Simulation summary

[LDA on r²SCAN+rVV10 geometries] slab model of the monoclinic ZrO2 (001) surface (P21/c, free-standing, 6 cation layers), 2×1 cell, bare, 1 Sn_Zr per 54 Å² cell, dopants in the outermost cation layer (remark: the same calculation in r2SCAN+rVV10 missed its lab check): segregation energy from the film's middle (negative if favorable) = -0.162 eV per Sn